First-principles data

[SG4] BCu2Se4Tl in #82: calculated band gap Eg = 0.00 eV
[HSE06] Si4TaZr3 in #6: calculated band gap Eg = 0.00 eV